AlB2-type ScB2 (P6/mmm)
functional: r²SCAN+rVV10
electronic DOS in a window of about ±0.2 eV centered on the Fermi energy: 0.274 states/eV per atom
mean Fermi speed: 6.413 10⁵ m/s

Mg$_2$CdN$_2$ (No. 164)
functional: r2SCAN meta-GGA
volume per atom: 12.6 Å3/atom